crystal  system  theory  remark  lattice contribution to thermal conductivity at 300 K including boundary scattering with L_b = 20 nm [W/mK]  lattice contribution to thermal conductivity at 300 K including boundary scattering with L_b = 100 nm [W/mK]  lattice contribution to thermal conductivity at 300 K including boundary scattering with L_b = 1000 nm [W/mK]
wurtzite BeO  P_Be defect, charge state +3, free-carrier scattering neglected, defect concentration 1 × 10²⁰ cm⁻³, directionally averaged  r2SCAN + T-matrix and Boltzmann transport  this method missed its lab check on dopants that give free carriers; the defect's scattering is probably a little low  36.7  69.1  109